MgPd₃P, film with its surfaces parallel to the (010) planes, ~8 Å thick, indexed on the ordered crystal's axes, outermost Mg replaced by Zn by r2SCAN → electron work function 4.88 eV
BaPb₂SrO₄ (Cmmm) by HSE06 → average distance between Pb and its 6 nearest neighbours 2.636 angstrom
Mg₄Zn₄S₅Te₃ (P3m1), Br(S) defect (site 3 of 5), substitution level 1/15 by SevenNet-0+D3(BJ) (machine-learned potential) → substitution energy E_sub 0.20 eV
Ga₂AlNP₂ (Cm), Gaᵢ⁰ defect, 36-site supercell, all Δμ = 0 relative to the elemental phases by PBEsol → E_f 1.10 eV
MgAs₂O₆ (P3̄1m) by r2SCAN+D3(BJ) (remark: doubtful) → direction-averaged hole mass mh (harmonic mean) 3.169 m_e
Mg₂ZnN₂ (I4/mmm) by r2SCAN → volume 11.9 Å3/atom
Ti₂VCN₂(110) surface (I4/mmm), 8.3 Å thick film by LDA → DOS within ~0.2 eV of EF 0.496 states/eV per atom
double perovskite Sr₂CuWO₆(100) surface, 10.7 Å thick film by r2SCAN → largest local magnetic moment (spin contribution) 0.637 μ_B
ZrMoSi(001) surface (Pnma), 4.1 Å thick film by HSE06 → electron work function 4.20 eV
NiAsO₄ (I4₁md) by r2SCAN+rVV10 → magnetic moment per atom 0.17 μ_B/atom
Hf₂Pt₂GaBi (I4̄2d) by r2SCAN+D3(BJ)-ATM → electron band mass 0.70 m_e
Fe₅Ir(100) surface (Cmmm), 4.0 Å thick film by LDA (remark: doubtful: it includes the strain energy of another functional's geometry) → surface energy per unit area 3.36 J m-2
Cu₂HgSiS₂TeSe (P1) by HSE06 → lattice parameter a 5.716 angstrom, unit-cell parameter b 5.724 angstrom, unit-cell parameter c 6.758 angstrom, theoretical density 5.822 g/cc, mean nearest-neighbor separation 2.312 angstrom, average distance between Se and its 4 nearest neighbours 2.495 angstrom
KCl₂ (C2/m) by PBEsol+D3(BJ) → calculated Eg^dir 3.010 eV
In₇As₂Sb₅ (P1), Cd(In) defect (site 1 of 7), substitution level 1/14 by LDA (remark: doubtful: it includes the strain energy of another functional's geometry) → substitution energy E_sub 0.49 eV
In₃Al₂N₃As₂ (Cm), Liᵢ⁰ defect, 30-site supercell, all Δμ = 0 relative to the elemental phases by PBEsol → E_f -0.18 eV
Ti₄Mo₃, film with its surfaces parallel to the (101̄1) planes, slab thickness ca. 11 Å, Miller indices {433} referred to the underlying cubic lattice by PBEsol → lattice parameter a 4.427 angstrom, unit-cell parameter b 13.10 angstrom, mean nearest-neighbor separation 2.624 angstrom, out-of-plane distance between the outermost atoms 10.53 angstrom
In₂GaSb₃ (C2/m) by PBEsol → minimum distance between any two atoms 2.873 angstrom
Sc₂Sb₂S₃Te₃ (Pm) by LDA (remark: doubtful: it includes the strain energy of another functional's geometry) → heat of formation -0.91 eV per atom
W₂B (I4/mcm), Bi(W) defect, substitution level 1/16 by PBEsol → DOS within ~0.4 eV of EF 0.511 states/eV per atom
NbFe₂Pd₉ (P4/mmm), Bᵢ⁰ defect, 48-site supercell, all Δμ = 0 relative to the elemental phases by r2SCAN (remark: not the ground state; doubtful: it includes the strain energy of another functional's geometry) → E_f 0.50 eV
HfZr₂S₃Te₃ (P1), 2D sheet, 2L by rVV10 → cleavage energy 0.40 J m-2
HfPt2O6 (P-31m) by r2SCAN+D3(BJ) → electron band mass 0.79 m_e
VMoSi, (10-10) film, about 12 Å thick (on the ordered crystal's own axes), with Hf for the outermost V by r2SCAN → electron work function 4.54 eV